Calculated properties

[HSE06] Hf8Co4Sn3Sb [Cm] (remark: doubtful: it includes the strain energy of another functional's geometry): energy of mixing from Hf2CoSn and Hf2CoSb in the P21/m structure = -0.088 meV/atom